Calculated properties

According to MACE-MPA-0 (machine-learned potential), Ta2ZrNbSi3Ge (space group Pm) (2 + 2 superlattice) has an energy of formation of -0.4 eV/atom.

At the MACE-MPA-0 (machine-learned potential) level, NiCoSSe (space group P-6m2) (2 + 2 superlattice) shows an energy of formation of -0.2 eV/atom.

According to revPBE, CsSnBrCl2 (space group P4/mmm) (remark: doubtful: it includes the strain energy of another functional's geometry) has an energy of formation of -1.3 eV/atom.

At the GGA-PBEsol level, Li4In2SbAs (space group Pmma) (2 + 2 superlattice) shows an energy of formation of -0.4 eV/atom.

At the PET-MAD-S 1.6 (machine-learned potential) level, SiGeC6 (space group P-4m2) (1 + 1 superlattice) shows an energy of formation of 0.6 eV/atom.

According to LAK, a sheet of GeBi2SeTe3 (remark: doubtful: it includes the strain energy of another functional's geometry) has an energy of formation of -0.1 eV/atom.

According to GGA-PBEsol, ZnSiS3 (space group Cc) has an energy of formation of -0.7 eV/atom.

According to PET-OMAD-S (machine-learned potential), Pb2GeSn (space group P3m1) has an energy of formation of 0.2 eV/atom.

In experiments on HfCl4 (P2/c), the formation enthalpy is -237 kcal/mol (298 K). According to r²SCAN, hafnium tetrachloride (space group P2/c) (remark: doubtful: it includes the strain energy of another functional's geometry) has an energy of formation of -2.1 eV/atom.

According to PET-OMat-S (machine-learned potential), PdNiCo (space group P3m1) has an energy of formation of 0.1 eV/atom.

At the GGA-PBEsol level, SnZrS4 (space group Cmmm) shows an energy of formation of -0.9 eV/atom.

At the GGA-PBEsol level, RbLaHf2O6 (space group Amm2) (remark: doubtful: it includes the strain energy of another functional's geometry) shows an energy of formation of -3.3 eV/atom.